Within DFT (r2SCAN), Sc₂CuO₄ (space group No. 130) (remark: not the ground state) is found to have a volumetric mass density of 4.607 g/cm3, an average nearest-neighbor distance ⟨d_NN⟩ of 1.976 Å, a unit-cell parameter a of 7.474 Å, a c of 5.612 Å and an average distance from the Sc site to its 4 nearest neighbors of 2.125 Å.
Within DFT (PBEsol), PbHgSnS₃ (space group No. 156) is found to have a volumetric mass density of 7.468 g/cm3, an average nearest-neighbor distance ⟨d_NN⟩ of 2.821 Å, a unit-cell parameter a of 4.058 Å, a c of 9.707 Å and an average distance from the Hg site to its 6 nearest neighbors of 2.777 Å.
Cs2Hg3Hf2S8 (space group P-1) was studied in hybrid DFT (HSE06), where its volumetric mass density equals 5.232 g/cm3, its average nearest-neighbor distance ⟨d_NN⟩ equals 2.557 Å, its unit-cell parameter a equals 6.797 Å, its b lattice parameter equals 8.191 Å, its c equals 9.359 Å and its average distance from the Hf site to its 4 nearest neighbors equals 2.398 Å.
Within DFT (r2SCAN), BaCaSe2 (space group P63/mmc) is found to have a volumetric mass density of 4.507 g/cm3, an average nearest-neighbor distance ⟨d_NN⟩ of 3.081 Å, a unit-cell parameter a of 4.383 Å, a c of 14.85 Å and an average distance from the Se site to its 6 nearest neighbors of 3.143 Å.